When Cl on the O site adjacent to C on the O site (Cl_O–C_O) in baddeleyite (zirconium dioxide) (charge 0, spin 1/2, on the O site with 4 Zr at a mean 2.21 Å and the O site with 3 Zr at a mean 2.09 Å, about C1 symmetry, nucleus: Zr with 5 O at 2.06 to 2.26 Å, 1 C at 2.31 Å and 1 Cl at 2.43 Å, 2.31 Å from the atom with the most spin) is calculated with DD-PBE0 on HSE06 geometries (remark: this charge is never the stable one; the isotropic part is numerically unsure by about 3 MHz; the isotropic part lacks core polarization), the isotropic ⁹¹Zr hyperfine coupling a is -11.4 MHz.

When Mn on Hf's site in HfZrO4 [Pc] (polar orthorhombic phase, Hf and Zr in alternate (001) planes, charge 0, spin 3/2, about C1 symmetry, nucleus: Zr with 7 O at 2.03 to 2.31 Å, 3.38 Å from the atom with the most spin) is calculated with DD-PBE0 on HSE06 geometries (remark: hardly checked against measurements for such a metal; the isotropic part is numerically unsure by about 3 MHz; the isotropic part lacks core polarization), the isotropic ⁹¹Zr hyperfine coupling a is -2.92 MHz.